MnSc2CrO6 [P21/c]; r2SCAN+U; average on-site plus induced spin moment μs per Cr 3 μB; average on-site plus induced spin moment μs per Mn 4 μB
LuFe2O4 [C2/m]; r²SCAN; average on-site plus induced spin moment μs per Fe 4.36 μB